Calculated properties

formula & system & method & remark & result \\
\hline
amorphous SiO2 with 4.1 OH per nm² & reaction Ru(PhEt)(Et-chd) → Ru(PhEt)* + Et-chd (Ru(PhEt)(Et-chd) = (1-ethyl-1,4-cyclohexadiene)(ethylbenzene)ruthenium) at a full inhibitor layer of trimethoxy(propyl)silane (bound by Si(nPr)(OMe)3 + H* → SiC5H13O2* + CH4O; 2.8 per nm²), 1.45 nm² cell, gas at 10 Pa & transition-state theory on rev-vdW-DF2//r2SCAN+rVV10 & not checked against measurements; from a constrained structure, not a true saddle; one patch of a glass that a learned potential made; the slab has a lower form; with estimated vibrations & log10(k/s⁻¹) from the adsorbed state at 250 °C -47.0 \\
NH-covered TiN(111) with one group on every site that the next nitrogen layer would occupy & tetrakis(tert-butoxo)hafnium adsorbed, 1.47 nm² cell, gas at 10 Pa & transition-state theory on r2SCAN+rVV10 & not checked against measurements & log10 θeq of the intact molecule at 250 °C, neglecting reactions -6.6 \\
a-HfO2 with a surface OH coverage of 6.7 per nm² & trichloro(cyclopentadienyl)hafnium adsorbed on a full inhibitor layer of acetylacetone (enol) (bound by Hacac + OH* → C5H7O2* + H2O; 3.3 per nm²), less one molecule per cell,, 1.19 nm² cell & r2SCAN+rVV10 & one patch of a glass that a learned potential made & minimum Cl(molecule)–H(surface) distance 2.69 Å; height of the precursor Hf atom above the topmost heavy atom of the undisturbed layer 1.4 Å; net molecular charge in the adsorbed state (Bader partitioning) 0.00 e \\
W(110), with half a layer of O in threefold hollows (2×1) & reaction Hf(NMe2)4 → Hf(NMe2)3* + NMe2* (Hf(NMe2)4 = tetrakis(dimethylamido)hafnium) at a full inhibitor layer of butanethiol (bound by BuSH → C4H9S* + ½ H2; 5.3 per nm²), 1.70 nm² cell, gas at 10 Pa & transition-state theory on optB88-vdW//r2SCAN+rVV10 & not checked against measurements; from a constrained structure, not a true saddle; the final products' energy is unknown; with estimated vibrations & base-10 logarithm of the per-site net rate in s⁻¹ at 150 °C, assuming no competing reactions -73.2; base-10 logarithm of the per-site net rate in s⁻¹ at 250 °C, assuming no competing reactions -60.6; base-10 logarithm of the per-site net rate in s⁻¹ at 350 °C, assuming no competing reactions -52.0 \\
OH-terminated wz-CoO(0001), 5.7 bridge-bonded OH per nm², a model for cobalt's native oxide & reaction O-H* + Hf(NMe2)4 → O-Hf(NMe2)3* + HNMe2 (Hf(NMe2)4 = tetrakis(dimethylamido)hafnium) at a full inhibitor layer of (dimethylamino)trimethylsilane (bound by SiMe3(NMe2) + H* → SiC3H9* + C2H7N; 2.8 per nm²), less one molecule per cell,, 1.40 nm² cell, gas at 10 Pa & transition-state theory on optB88-vdW//r2SCAN+rVV10 & not checked against measurements; this method nearly closes the oxide's gap; with estimated vibrations & base-10 logarithm of the per-site net rate in s⁻¹ at 150 °C, assuming no competing reactions -0.1; base-10 logarithm of the per-site net rate in s⁻¹ at 250 °C, assuming no competing reactions -1.5; base-10 logarithm of the per-site net rate in s⁻¹ at 350 °C, assuming no competing reactions -2.4 \\
a-Al2O3 with a surface OH coverage of 7.2 per nm² & bis(acetylacetonato)dioxomolybdenum adsorbed on a full inhibitor layer of acetylacetone (enol) (bound by Hacac + OH* → C5H7O2* + H2O; 3.6 per nm²), 1.11 nm² cell & transition-state theory on r2SCAN+rVV10 & not checked against measurements; crowded by its periodic images; one patch of a glass that a learned potential made; the slab has a lower form; with estimated vibrations & molecular desorption activation energy from the local Arrhenius slope at 250 °C 0.64 eV; log10 of the attempt frequency for molecular desorption in s⁻¹ at 250 °C 18.6; log10 of the rate coefficient for molecular desorption in s⁻¹ at 150 °C 10.9; log10 of the rate coefficient for molecular desorption in s⁻¹ at 250 °C 12.4 \\
GaN(0001) with θ(OH) = 0.75 and θ(H2O) = 0.25 per top-layer Ga atom & inhibitor layer of aniline (bound by aniline + OH* → C6H6N* + H2O), 1.05 nm² cell, 1.0 molecules per nm² & r2SCAN+rVV10 & sensitive to the site; some protons have moved; the slab has a lower form; this layer may not form & HOMO level of the slab relative to vacuum -6.31 eV; conduction-band edge of the slab with respect to the vacuum level -3.35 eV \\
β-Si3N4(0001) with 6.0 OH and 6.0 NH per nm², carrying the product of O-H* + Ru(PhEt)(Et-chd) → O-Ru(PhEt)(Et-chd·H)* & reaction Ru(PhEt)(Et-chd·H)* + H2 → RuH(PhEt)* + Et-chd·H2, 1.50 nm² cell, gas at 10 Pa & transition-state theory on rev-vdW-DF2//r2SCAN+rVV10 & not checked against measurements; a lower path may exist; the slab has a lower form & activation energy of the reaction from the adsorbed state, from the local Arrhenius slope at 250 °C 0.83 eV; log10(k/s⁻¹) from the adsorbed state at 250 °C 2.7; log10 of the reaction probability per surface collision at 250 °C -10.8 \\
(110)-oriented silicon terminated with one hydrogen per topmost surface atom & reaction Si-H* + GeCl4 → Si-Cl* + GeHCl3, 1.25 nm² cell & r2SCAN+rVV10 & this method missed its lab check on barriers & activation energy Ea referenced to the adsorbed state 1.75 eV; transition-state energy relative to the separated reactants 1.44 eV \\
pristine Cu(111) & (benzene)(1,3-cyclohexadiene)ruthenium adsorbed on a full inhibitor layer of butanethiol (bound by BuSH → C4H9S* + ½ H2; 6.1 per nm²), 1.48 nm² cell & rev-vdW-DF2//r2SCAN+rVV10 & not checked against measurements & molecular adsorption energy, E(surface + molecule) − E(surface) − E(molecule) -0.35 eV \\
hydroxylated h-La2O3(0001) with 10.0 OH nm⁻² & tetrakis(dimethylamido)hafnium adsorbed on a full inhibitor layer of aniline (bound by aniline + OH* → C6H6N* + H2O; 3.3 per nm²), less one molecule per cell,, 1.20 nm² cell, gas at 10 Pa & transition-state theory on rev-vdW-DF2//r2SCAN+rVV10 & not checked against measurements; the slab has a lower form; the surface has many forms, and lower ones may exist; with estimated vibrations & log10 θeq of the intact molecule at 250 °C, neglecting reactions -8.5 \\
pristine Ru(0001) & reaction Ru(EtCp)2 → C14H17Ru* + H* (by C-H scission; Ru(EtCp)2 = bis(ethylcyclopentadienyl)ruthenium) at a full inhibitor layer of butyltrihydroxysilane (bound by Si(nBu)(OH)3 → SiC4H11O3* + ½ H2; 5.1 per nm²), 1.57 nm² cell, gas at 10 Pa & transition-state theory on optB88-vdW//r2SCAN+rVV10 & not checked against measurements; from a constrained structure, not a true saddle; with estimated vibrations & activation energy of the reaction from the adsorbed state, from the local Arrhenius slope at 250 °C 4.96 eV; log10(k/s⁻¹) from the adsorbed state at 250 °C -35.0; log10 of the reaction probability per surface collision at 250 °C -45.9 \\
clean c-TaN(100), distorted & MoO2Cl2 adsorbed on a full inhibitor layer of (dimethylamino)trimethylsilane (bound by SiMe3(NMe2) → SiC5H14N* + ½ H2; 1.9 per nm²), 1.54 nm² cell, gas at 10 Pa & transition-state theory on r2SCAN+rVV10 & not checked against measurements; its electronic state is in doubt; the ideal slab's distortion is peculiar to this cell; with estimated vibrations & log10 θeq of the intact molecule at 400 °C, neglecting reactions 0.0 \\
bare C54-TiSi2(001) & reaction [C2H5O]* + Hf(NMe2)4 → NMe2* + [C2H5O]Hf(NMe2)3 (Hf(NMe2)4 = tetrakis(dimethylamido)hafnium) at a full inhibitor layer of ethanol (bound by EtOH → C2H5O* + H*; 5.1 per nm²), 1.57 nm² cell & optB88-vdW//r2SCAN+rVV10 & not checked against measurements; a surface atom is drawn up, over an unknown barrier; the slab has a lower form & E(separated products) − E(separated reactants) -0.02 eV \\
amorphous Ta2O5 with 4.7 OH per nm², carrying the product of O-H* + Ru(dmpd)2 → O-Ru(dmpd)* + Hdmpd & reaction Ru(dmpd)* + H2 → RuH* + Hdmpd, 1.27 nm² cell & r2SCAN+rVV10 & one patch of a glass that a learned potential made; the precursor's own reaction is doubtful; the reference surface relaxed to a lower form; the slab has a lower form & Ru–H bond length of the newly formed bond in the product 1.57 Å \\
amorphous TiO2 carrying chemisorbed O-MoO2(acac)* (from MoO2(acac)2 + O-H*, Hacac eliminated), 4.1 OH per nm² & H2 adsorbed, 1.46 nm² cell & optB88-vdW//r2SCAN+rVV10 & not checked against measurements; one patch of a glass that a learned potential made; the precursor's own reaction is doubtful & molecular adsorption energy, E(surface + molecule) − E(surface) − E(molecule) -0.13 eV \\
hydroxylated monoclinic ZrO2(-111), with 4.5 bridging OH per nm², carrying the product of O-H* + MoOCl4 → O-MoOCl3* + HCl & reaction MoOCl3* + H2 → MoHCl3(OH)*, 1.33 nm² cell & r2SCAN+rVV10 & - & q_Bader of the reacting Mo atom at the transition state 2.53 e; q_Bader of the reacting O atom at the transition state -1.12 e \\
bare Ir(111) & bis(ethylcyclopentadienyl)ruthenium adsorbed on a full inhibitor layer of (dimethylamino)trimethylsilane (bound by SiMe3(NMe2) → SiC5H14N* + ½ H2; 1.9 per nm²), less one molecule per cell,, 1.59 nm² cell & rev-vdW-DF2//r2SCAN+rVV10 & not checked against measurements & molecular adsorption energy, E(surface + molecule) − E(surface) − E(molecule) -1.12 eV \\
clean CoSi2(111) terminated by a Si-Co-Si trilayer & reaction MoO2Cl2 → MoO2Cl* + Cl* at a full inhibitor layer of aniline (bound by aniline → C6H6N* + H*; 3.6 per nm²), 1.10 nm² cell, gas at 10 Pa & transition-state theory on rev-vdW-DF2//r2SCAN+rVV10 & not checked against measurements; from a constrained structure, not a true saddle; the inhibitors move aside, over an unknown barrier; the top may be a constrained point on the way into the layer; with estimated vibrations & base-10 logarithm of the per-site net rate in s⁻¹ at 250 °C, assuming no competing reactions -5.3; base-10 logarithm of the per-site net rate in s⁻¹ at 400 °C, assuming no competing reactions -5.0; base-10 logarithm of the per-site net rate in s⁻¹ at 550 °C, assuming no competing reactions -6.8 \\
bare (100)-oriented Ge surface reconstructed into a p(2×2) pattern of tilted dimers & reaction Si2H6 → SiH2(SiH3)* + H*, 1.28 nm² cell & HSE06-D3(BJ)//r2SCAN+rVV10 & r2SCAN+rVV10 missed its lab check on barriers; a lower path may exist & activation energy Ea referenced to the adsorbed state 0.61 eV; transition-state energy relative to the separated reactants -0.13 eV \\
model native oxide of Mo: a-MoO3, 4.1 OH nm⁻² & reaction Ru(tmm)(CO)3 → Ru(tmm)(CO)2* + CO (Ru(tmm)(CO)3 = tricarbonyl(trimethylenemethane)ruthenium) at a full inhibitor layer of bis(dimethylamino)dimethylsilane (bound by SiMe2(NMe2)2 + H* → SiC4H12N* + C2H7N; 2.0 per nm²), less one molecule per cell,, 1.46 nm² cell & r2SCAN+rVV10 & not checked against measurements; one patch of a glass that a learned potential made & E(adsorbed products) − E(separated reactants) 0.52 eV; E(separated products) − E(separated reactants) 0.73 eV \\
amorphous RuO2 film on Ru(0001) bearing 3.8 OH/nm² (model of the native oxide on Ru) & HfCl4 adsorbed on a full inhibitor layer of pyridine (bound by pyridine → pyridine*; 1.9 per nm²), less one molecule per cell,, 1.57 nm² cell, gas at 10 Pa & transition-state theory on rev-vdW-DF2//r2SCAN+rVV10 & not checked against measurements; a better pose may have been missed; its electronic state is in doubt; one patch of a glass that a learned potential made; with estimated vibrations & log10 θeq of the intact molecule at 250 °C, neglecting reactions 0.0 \\
Mo(110), with half a layer of O in threefold hollows (2×1) & reaction C4H9S* → C4H9* + S* at a full inhibitor layer of butanethiol (bound by BuSH → C4H9S* + ½ H2; 5.0 per nm²), 1.82 nm² cell & r2SCAN+rVV10 & - & q_Bader of the reacting Mo atom at the transition state 0.68 e; q_Bader of the reacting C atom at the transition state -0.15 e; q_Bader of the reacting S atom at the transition state -0.63 e \\
a-InGaZnO4 with a surface OH coverage of 6.9 per nm² & reaction Hf(OtBu)4 → Hf(OtBu)3* + OtBu* (with one of the surface's OH pulled off it and onto the Hf in the product's settled form; Hf(OtBu)4 = tetrakis(tert-butoxo)hafnium), 2.33 nm² cell & ωB97M-V//r2SCAN+rVV10 & r2SCAN+rVV10 missed its lab check on barriers; a lower path may exist; one patch of a glass that a learned potential made; the slab has a lower form & transition-state energy relative to the separated reactants -1.20 eV \\
ZnO(0001) (wurtzite, hydroxylated, bridging OH 5.6/nm²) & reaction O-[C3H9Si]* + Ru(EtCp)2 → O-Ru(EtCp)* + [C3H9Si]EtCp (Ru(EtCp)2 = bis(ethylcyclopentadienyl)ruthenium) at a full inhibitor layer of (dimethylamino)trimethylsilane (bound by SiMe3(NMe2) + H* → SiC3H9* + C2H7N; 2.8 per nm²), less one molecule per cell,, 1.44 nm² cell & HSE06-D3(BJ)//r2SCAN+rVV10 & not checked against measurements; from a constrained structure, not a true saddle; the polar slab has an unscreened field & transition-state energy relative to the separated reactants 4.34 eV; activation energy Ea referenced to the adsorbed state 5.42 eV \\